Simulation summary

| compound | symmetry | case | method | mean distance to the closest neighbouring atom [Å] | vertical distance between the top and bottom atoms [Å] | lattice parameter along the a axis [Å] |
|---|---|---|---|---|---|---|
| InGaSe<sub>2</sub> | R3m, #160 | atomically thin sheet, 1 ML | PBE+D3(BJ) | 2.572 | 5.129 | 3.889 |